Computed values

r2SCAN meta-GGA predicts that Zr2Ru5Si3 (Cmc21) has a volume of 14.8 Å³/atom.
r2SCAN meta-GGA gives Sc3MgO (Cm) a plasma frequency of 1.35 eV, a rms Fermi velocity of 1.64 ×10⁵ m/s, a resistivity times mean free path of 48.7 ×10⁻¹⁶ Ω m², a lowest plasma frequency of 1.29 eV, a highest plasma frequency of 1.45 eV and a resistivity times mean free path along best axis of 42.9 ×10⁻¹⁶ Ω m².
r2SCAN meta-GGA predicts that Y2CoPt3Al4 (P-4m2) has a states at Fermi level with spin-orbit coupling of 0.56 per eV per atom and a cohesive energy with spin-orbit coupling of 5.28 eV/atom.
r2SCAN meta-GGA gives CsCaAsO₄ (P2₁/m) an electrons per atom (filled shells, Cs 5p) of 5.9, a band centre from the valence band top (filled shells, Cs 5p) of -6.20 eV, an electrons per atom (filled shells, As 4s) of 0.5, a band centre from the valence band top (filled shells, As 4s) of -7.43 eV, an electrons per atom (filled shells, As 4p) of 1.2 and a band centre from the valence band top (filled shells, As 4p) of -3.81 eV.